Ag2Cu (space group I4/mmm, tetragonal) / HSE12s / density of states within about 0.2 eV of the Fermi level 0.231 states/eV per atom / mean Fermi velocity 12.72 10⁵ m/s